{"compound": "(11-20)-oriented Ca4BiO6 surface", "space_group": "R3", "method": "r²SCAN+rVV10", "γ_surf [J m⁻²]": 0.78}
{"compound": "(113)-oriented Na2LiBa4AgTe4F4 surface", "space_group": "P-4m2", "method": "r²SCAN+rVV10", "γ_surf [J m⁻²]": 0.52}
{"compound": "LaIn2", "space_group": "Imma", "system": "(112) surface", "method": "r2SCAN", "γ_surf [J m⁻²]": 0.78}
{"compound": "(1-11)-oriented Nd6CuW2O13Cl5 surface", "space_group": "P-1", "method": "r²SCAN+rVV10", "γ_surf [J m⁻²]": 0.98}
{"compound": "(001)-oriented CsBaSr2Ge4 surface", "space_group": "Pmmn", "method": "r2SCAN", "γ_surf [J m⁻²]": 0.07}
{"compound": "(311)-oriented Au2TiAl surface", "space_group": "Fm-3m", "method": "r2SCAN", "γ_surf [J m⁻²]": 1.36}
{"compound": "(0001)-oriented Co2Al2Ge surface", "space_group": "P-3m1", "system": "ISPIN = 1", "method": "r2SCAN", "γ_surf [J m⁻²]": 2.00}
{"compound": "(111)-oriented Ge2MoO6 surface", "space_group": "P2_1/c", "method": "r²SCAN+U", "γ_surf [J m⁻²]": 1.17}
{"compound": "Cd2TaNbO7", "space_group": "Imma", "system": "(101) surface", "method": "r2SCAN", "γ_surf [J m⁻²]": 1.32}
{"compound": "(10-11)-oriented CrSn6Ge6Te13 surface", "space_group": "R3", "method": "r2SCAN", "γ_surf [J m⁻²]": 0.24}
{"compound": "(111)-oriented half-Heusler ZrIrAs surface", "method": "r2SCAN", "remark": "may be polar", "γ_surf [J m⁻²]": 1.79}
{"compound": "(0001)-oriented Li2Zr3Ta2C4N2 surface", "space_group": "P-3m1", "method": "r2SCAN", "γ_surf [J m⁻²]": 0.38}
{"compound": "Ho3Er3Ta4B20", "space_group": "P6/mmm", "system": "(10-15) surface", "method": "LDA", "γ_surf [J m⁻²]": 3.37}
{"compound": "Zn2BPN4", "space_group": "I-4", "system": "(112) surface", "method": "r2SCAN", "remark": "may be polar", "γ_surf [J m⁻²]": 2.29}
{"compound": "(10-12)-oriented corundum-type Mg4Nb2O9 surface", "method": "r2SCAN", "γ_surf [J m⁻²]": 1.24}
{"compound": "(01-1)-oriented LaLuB2O6 surface", "space_group": "P-1", "method": "r2SCAN", "γ_surf [J m⁻²]": 1.12}
{"compound": "(210)-oriented SrCoGa6 surface", "space_group": "P4/mmm", "system": "ISPIN = 1", "method": "r2SCAN", "γ_surf [J m⁻²]": 1.05}
{"compound": "ScGe2 (scandium digermanide)", "space_group": "Cmcm", "system": "(111)-oriented surface, alt. termination", "method": "r2SCAN", "γ_surf [J m⁻²]": 1.14}
{"compound": "CaCu5-type YCu5", "space_group": "P6/mmm", "system": "(11-20) surface", "method": "r2SCAN", "γ_surf [J m⁻²]": 1.60}
{"compound": "(110)-oriented TiGeF6 surface", "space_group": "P2_13", "method": "r2SCAN", "remark": "perhaps lowered by a distortion", "γ_surf [J m⁻²]": 0.20}
{"compound": "(0001)-oriented Ga2Al5IrO12 surface", "space_group": "R3", "method": "r2SCAN", "γ_surf [J m⁻²]": 1.29}
{"compound": "(1-10)-oriented KTlAl2As4S10 surface", "space_group": "P1", "method": "r2SCAN", "γ_surf [J m⁻²]": 0.33}
{"compound": "(010)-oriented Sn2SiSe4 surface", "space_group": "P2_12_12_1", "method": "r²SCAN+rVV10", "γ_surf [J m⁻²]": 0.25}
{"compound": "(10-13)-oriented TiW4C5 surface", "space_group": "P6_3/mmc", "method": "r2SCAN", "γ_surf [J m⁻²]": 3.90}
{"compound": "(010)-oriented ordered In0.75Ga0.25N surface", "space_group": "Pmn2_1", "method": "r²SCAN+rVV10", "γ_surf [J m⁻²]": 1.71}
{"compound": "(1-31)-oriented Dy15AsO24 surface", "space_group": "P1", "method": "r2SCAN", "γ_surf [J m⁻²]": 1.05}
{"compound": "(11-22)-oriented Sc2Ti6TaN9 surface", "space_group": "P-31m", "method": "r2SCAN", "γ_surf [J m⁻²]": 1.47}
{"compound": "(100)-oriented Hf7WO16 surface", "space_group": "P1", "method": "r2SCAN", "remark": "may be polar", "γ_surf [J m⁻²]": 1.47}
{"compound": "(150)-oriented LiMg2Te2I surface", "space_group": "Cmc2_1", "method": "r²SCAN+rVV10", "γ_surf [J m⁻²]": 0.38}
{"compound": "(110)-oriented Mg4As2Se surface", "space_group": "Fd-3m", "method": "r2SCAN", "remark": "may be polar", "γ_surf [J m⁻²]": 0.79}
{"compound": "In8Ge7O24(CO4)", "space_group": "Cm", "system": "(001)-oriented surface", "method": "r2SCAN", "γ_surf [J m⁻²]": 1.14}
{"compound": "(100)-oriented SrHfF6 surface", "space_group": "Fm-3m", "method": "r2SCAN", "γ_surf [J m⁻²]": 0.31}